Simulation summary

## gas-phase reaction MoCl5 + Si(OH)2(OSiH3)2 → Mo(OSi(OH)(OSiH3)2)Cl4 + HCl, second reactant: a molecular model of a geminal silanol; surface modeled: silica
transition-state theory with Eckart tunneling on PW6B95-D3(BJ)//ωB97X-D3(BJ) results
remark: not checked against measurements
log10 rate constant (cm3 molecule-1 s-1, 100 °C, high-P limit): -16.6
log10 rate constant (cm3 molecule-1 s-1, 200 °C, high-P limit): -16.7
log10 rate constant (cm3 molecule-1 s-1, 300 °C, high-P limit): -16.7
log10 rate constant (cm3 molecule-1 s-1, 400 °C, high-P limit): -16.7

## the gas-phase insertion AlF3 + SiH2 → Al(SiH2F)F2
transition-state theory with Eckart tunneling on ωB97M-V//ωB97X-D3(BJ) results
remark: this method missed its lab check on rates; in ωB97M-V at 300 °C it's limited by collisions, so only an upper bound; overstated, as the saddle lies below the reactants; may be far slower at low pressure
log10 rate constant (cm3 molecule-1 s-1, 100 °C, high-P limit): -9.3
log10 rate constant (cm3 molecule-1 s-1, 200 °C, high-P limit): -9.3
log10 rate constant (cm3 molecule-1 s-1, 300 °C, high-P limit): -9.2
log10 rate constant (cm3 molecule-1 s-1, 400 °C, high-P limit): -9.2

## homogeneous gas-phase protolytic reaction between TaCl5 and CH3OH producing Ta(CH3O)Cl4 and HCl
transition-state theory with Eckart tunneling on PW6B95-D3(BJ)//ωB97X-D3(BJ) results
remark: the same calculation in ωB97M-V missed its lab check on rates; overstated, as the saddle lies below the reactants
log10 rate constant (cm3 molecule-1 s-1, 100 °C, high-P limit): -13.5
log10 rate constant (cm3 molecule-1 s-1, 200 °C, high-P limit): -13.5
log10 rate constant (cm3 molecule-1 s-1, 300 °C, high-P limit): -13.5
log10 rate constant (cm3 molecule-1 s-1, 400 °C, high-P limit): -13.5

## Rh(CH2CHCH2)3 + Si2H6 → RhH(CH2CHCH2)2 + CH2CHCH2SiH2SiH3 (gas-phase ligand exchange)
transition-state theory with Eckart tunneling on r2SCAN-D4//ωB97X-D3(BJ) results
remark: not checked against measurements; part of the path wasn't followed, so the barrier may be higher
log10 rate constant (cm3 molecule-1 s-1, 100 °C, high-P limit): -29.0
log10 rate constant (cm3 molecule-1 s-1, 200 °C, high-P limit): -26.0
log10 rate constant (cm3 molecule-1 s-1, 300 °C, high-P limit): -24.0
log10 rate constant (cm3 molecule-1 s-1, 400 °C, high-P limit): -22.6

## the gas-phase addition MoO2Cl2 + BCl3 → MoO(BCl2O)Cl3
transition-state theory with Eckart tunneling on PW6B95-D3(BJ)//ωB97X-D3(BJ) results
remark: not checked against measurements; part of the path wasn't followed, so the barrier may be higher; may be far slower at low pressure
log10 rate constant (cm3 molecule-1 s-1, 100 °C, high-P limit): -15.8
log10 rate constant (cm3 molecule-1 s-1, 200 °C, high-P limit): -15.7
log10 rate constant (cm3 molecule-1 s-1, 300 °C, high-P limit): -15.6
log10 rate constant (cm3 molecule-1 s-1, 400 °C, high-P limit): -15.5

## gas-phase insertion TiCpCl3 + SiCl2 → Ti(SiCl3)CpCl2
transition-state theory with Eckart tunneling on ωB97M-V//ωB97X-D3(BJ) results
remark: this method missed its lab check on rates; overstated, as the saddle lies below the reactants; may be far slower at low pressure
log10 rate constant (cm3 molecule-1 s-1, 100 °C, high-P limit): -14.8
log10 rate constant (cm3 molecule-1 s-1, 200 °C, high-P limit): -15.1
log10 rate constant (cm3 molecule-1 s-1, 300 °C, high-P limit): -15.3
log10 rate constant (cm3 molecule-1 s-1, 400 °C, high-P limit): -15.4

## gas-phase protolysis Co(acac)2 + HCOOH → Co(HCOO)(acac) + Hacac, Hacac: acetylacetone (enol), acac: acetylacetonate
transition-state theory with Eckart tunneling on r2SCAN-D4//ωB97X-D3(BJ) results
remark: the same calculation in ωB97M-V missed its lab check on rates; overstated, as the saddle lies below the reactants
log10 rate constant (cm3 molecule-1 s-1, 100 °C, high-P limit): -14.1
log10 rate constant (cm3 molecule-1 s-1, 200 °C, high-P limit): -13.8
log10 rate constant (cm3 molecule-1 s-1, 300 °C, high-P limit): -13.9
log10 rate constant (cm3 molecule-1 s-1, 400 °C, high-P limit): -13.9

## abstraction reaction GaF3 + CH3 → GaF2 + CH3F in the gas phase
transition-state theory with Eckart tunneling on PBE0-D3(BJ)//ωB97X-D3(BJ) results
log10 rate constant (cm3 molecule-1 s-1, 100 °C, high-P limit): -24.9
log10 rate constant (cm3 molecule-1 s-1, 200 °C, high-P limit): -22.2
log10 rate constant (cm3 molecule-1 s-1, 300 °C, high-P limit): -20.4
log10 rate constant (cm3 molecule-1 s-1, 400 °C, high-P limit): -19.1

## homogeneous gas-phase protolytic reaction between IrF6 and HCOOH producing Ir(HCOO)F5 and HF
transition-state theory with Eckart tunneling on PBE0-D3(BJ)//ωB97X-D3(BJ) results
remark: the same calculation in ωB97M-V missed its lab check on rates; strong spin-orbit coupling is left out
log10 rate constant (cm3 molecule-1 s-1, 100 °C, high-P limit): -33.2
log10 rate constant (cm3 molecule-1 s-1, 200 °C, high-P limit): -28.7
log10 rate constant (cm3 molecule-1 s-1, 300 °C, high-P limit): -25.8
log10 rate constant (cm3 molecule-1 s-1, 400 °C, high-P limit): -23.7

## the gas-phase silylation SiCl(CH3)3 + Si2H6 → CH3Si(CH3)2SiH3 + SiH3Cl
transition-state theory with Eckart tunneling on CCSD(T)//ωB97X-D3(BJ) results
remark: not checked against measurements
log10 rate constant (cm3 molecule-1 s-1, 100 °C, high-P limit): -54.4
log10 rate constant (cm3 molecule-1 s-1, 200 °C, high-P limit): -46.0
log10 rate constant (cm3 molecule-1 s-1, 300 °C, high-P limit): -40.5
log10 rate constant (cm3 molecule-1 s-1, 400 °C, high-P limit): -36.7

## the gas-phase silylation PtCl2(CO)2 + SiH2Cl2 → Pt(SiHCl2)Cl(CO)2 + HCl
transition-state theory with Eckart tunneling on PW6B95-D3(BJ)//ωB97X-D3(BJ) results
remark: not checked against measurements; a lower saddle may exist
log10 rate constant (cm3 molecule-1 s-1, 100 °C, high-P limit): -31.8
log10 rate constant (cm3 molecule-1 s-1, 200 °C, high-P limit): -28.3
log10 rate constant (cm3 molecule-1 s-1, 300 °C, high-P limit): -26.0
log10 rate constant (cm3 molecule-1 s-1, 400 °C, high-P limit): -24.3

## gas-phase reaction Si(CH3)2(N(CH3)2)2 + B(OH)(OSiH3)2 → Si(CH3)2(N(CH3)2)(OB(OSiH3)2) + HN(CH3)2, second reactant: a molecular model of boron's hydroxyl; surface modeled: silica
transition-state theory with Eckart tunneling on PW6B95-D3(BJ)//ωB97X-D3(BJ) results
remark: not checked against measurements; part of the path wasn't followed, so the barrier may be higher
log10 rate constant (cm3 molecule-1 s-1, 100 °C, high-P limit): -23.0
log10 rate constant (cm3 molecule-1 s-1, 200 °C, high-P limit): -21.6
log10 rate constant (cm3 molecule-1 s-1, 300 °C, high-P limit): -20.7
log10 rate constant (cm3 molecule-1 s-1, 400 °C, high-P limit): -20.1